RPBE run on NbSi (space group Cmcm), (111) surface finished: E_ads(N) from RPBE = -0.19 eV
RPBE run on (211)-oriented tetragonal Co2B surface (space group I4/mcm), slab: large finished: E_ads(N) from RPBE = -0.17 eV, E_ads(O) from RPBE = -0.36 eV, ΔE_N* − ΔE_O* (RPBE) = 0.193 eV
RPBE run on (100)-oriented cubic Ti2C surface (space group Fd-3m) finished: E_ads(N) from RPBE = -3.38 eV
RPBE run on tetragonal Sc5SbTe4 (space group I4/m) (remark: −0.16 eV on another face) finished: E_ads(N) from RPBE = 0.08 eV
RPBE run on orthorhombic Y5Sb4Se (space group Immm) finished: E_ads(N) from RPBE = 0.47 eV
RPBE run on (10-10)-oriented hexagonal InMo3Te3 surface (space group P63/m) (remark: relaxed again to a volume 10% larger than its try's) finished: E_ads(N) from RPBE = 1.34 eV
RPBE run on (100)-oriented antiperovskite Tm3InN surface finished: E_ads(N) from RPBE = -2.93 eV
RPBE run on Ba2CuCd (space group P63/mmc), (0001) surface finished: E_ads(N) from RPBE = -0.21 eV
RPBE run on (110)-oriented orthorhombic ZrAuZn2 surface (space group Cmcm) finished: E_ads(N) from RPBE = -0.44 eV
RPBE run on (100)-oriented half-Heusler MgAgSb surface finished: E_ads(N) from RPBE = 1.52 eV
RPBE run on MgZn (space group Pmma) (remark: relaxed again to a volume 9% larger than its try's) finished: E_ads(N) from RPBE = 0.11 eV
RPBE run on (110)-oriented tetragonal Th2Zr3Si4 surface (space group P41212) finished: E_ads(N) from RPBE = -2.64 eV
RPBE run on In2Ti5N3 (space group R-3m), (01-12) surface finished: E_ads(N) from RPBE = -1.00 eV
RPBE run on (110)-oriented cubic Sr6In2O surface (space group Fm-3m) finished: E_ads(N) from RPBE = -1.00 eV
RPBE run on (112)-oriented tetragonal PmZn2Al2 surface (space group I4/mmm) finished: E_ads(N) from RPBE = -0.54 eV
RPBE run on Np2Ni3P4 (space group P-4m2), (103) surface finished: E_ads(N) from RPBE = -0.67 eV
RPBE run on (10-11)-oriented hexagonal YSi2 surface (space group P6/mmm) finished: E_ads(N) from RPBE = -0.31 eV
RPBE run on Ni4Ir2In2C (space group P4/mmm), (112) surface finished: E_ads(N) from RPBE = -0.17 eV
RPBE run on (110)-oriented orthorhombic Fe3GaAl2 surface (space group Pmmm) finished: E_ads(N) from RPBE = -0.53 eV
RPBE run on (111)-oriented half-Heusler MnAuSn surface finished: E_ads(N) from RPBE = 1.20 eV
RPBE run on antiperovskite Pr3InN (space group Pm-3m), (100) surface finished: E_ads(N) from RPBE = -1.36 eV
RPBE run on TaRe2B (space group Cmcm), (010) surface finished: E_ads(N) from RPBE = -1.96 eV
RPBE run on hexagonal SmMgPt (space group P-62m) (remark: −0.89 eV on another face) finished: E_ads(N) from RPBE = -1.44 eV
RPBE run on (100)-oriented tetragonal CaMnC surface (space group P42/nnm) finished: E_ads(N) from RPBE = -1.95 eV